Simulation summary

When a Pb dopant on a Si site in beta-silicon nitride (neutral defects, 1 × 10²⁰ cm⁻³, directionally averaged) is calculated with PBEsol (partly with r2SCAN force constants) + T-matrix and Boltzmann transport (remark: the same calculation in r2SCAN missed its lab check; this method makes the pure crystal's conductivity far too high), the added thermal resistivity at 300 K is 16 m K/kW.